Calculated properties

Within ωB97X-D3(BJ), gaseous BPhCl2 (name: dichloro(phenyl)borane) is found to have a Hirshfeld charge of the boron atom of 0.16 e, a Hirshfeld charge on the phenyl ligand of -0.02 e and a Hirshfeld (stockholder) charge of each Cl atom of -0.07 e.